First-principles data

β-MoB2 in R-3m, N substituting for B (site 2 of 2), 1 in 16 / PBEsol / DOS within ~0.4 eV of EF: 0.346 states/eV per atom
Ag1 Hg1 I1 S1 in Pmma, No. 51 / HSE06 / theoretical band gap Eg: 2.27 eV
Pd1 Sb1 Ti6 in Pm3̄, No. 200 / HSE06 / Poisson's ratio (Voigt–Reuss–Hill average): 0.285
ZrNiGe half-Heusler(110) surface, slab thickness = 4.1 Å / HSE06 (remark: doubtful: it includes the strain energy of another functional's geometry) / specific surface energy: 2.09 J/m2
GaAl6As7 in I-4m2, neutral Al-on-As antisite (site 1 of 4), 28-atom cell, from the pure elements / PBEsol / E_form: 3.01 eV
F6 K2 Pd1 in P3̄m1, No. 164, V_{K}⁰ center, cell size N_atoms = 27 / HISS / theoretical largest energy gap near the Fermi level: 4.616 eV / theoretical energy separation between the highest filled and lowest empty states: 0.000 eV / M_tot per cell: 1 μ_B / largest local spin magnetic moment μ_spin: 0.141 μ_B
CrIr3 in Pm-3m, (311) surface, 4.6 Å film / PBEsol+DMFT / theoretical band gap Eg: 0.00 eV
Se1 Zn1(112̄0) surface in R3m, No. 160, slab thickness = 6.0 Å / LDA / E_vac − E_VBM: 5.93 eV; vs experimental value: Se1 Zn1 (F-43m): ionisation energy 6.82 eV (vacuum-cleaved surface)